Calculated properties

| Crystal | System | Theory | Remark | P⊥(mid-film)/P⊥(bulk) [%] |
|---|---|---|---|---|
| ferroelectric t-PbTiO₃(001) (P4mm) between (001)-oriented platinum plates with no voltage across them | 17 cation planes thick, ending in TiO2, fcc Pt strained to fit the film, abrupt single-domain model, with Nb in place of all the outermost cations at its top interface, polarized toward the top interface | r²SCAN+rVV10 | not checked against measurements | 98 |